First-principles data

Task: estimate the r²SCAN+rVV10 result for Ca2PtSb2 in C2/m.
Answer: DOS at the Fermi level 0.29 per eV per atom and bare linear specific-heat coefficient γb 3.45 mJ/(mol K²)

Task: estimate the r²SCAN+rVV10 result for Zr3Te (100) on MgO (100).
Answer: interface dipole potential 1.56 eV

Q: What does r2SCAN give for recoil-free γ-ray resonance absorption by osmium-189 in marcasite-type OsSb2?
A: The Os Mössbauer quadrupole coupling constant e²qQ is 25.16 mm/s, the electric field gradient Vzz at Os is 35.3 ×10²¹ V/m² and the osmium electric field gradient (EFG) asymmetry parameter is 0.61.

Q: What does r2SCAN give for La12Co6Ag in Im-3?
A: The Curie-Weiss temperature θCW is 136 K.